Hf3BN2 (Immm, No. 71) by SOGGA -> ΔEf -1.58 eV per atom
LaCuIn (P63/mmc, No. 194) by PBEsol (remark: doubtful: it relaxed to a cell whose proportions differ from the given one's by over 8%) -> ΔEf -0.33 eV per atom
Pd3TeSe5 (R3) by r2SCAN -> density of states within about 0.2 eV of the Fermi energy 0.383 states/eV per atom
CsZnIrCl6 (P312) by PBEsol (remark: doubtful) -> effective mass of electrons 4.15 m_e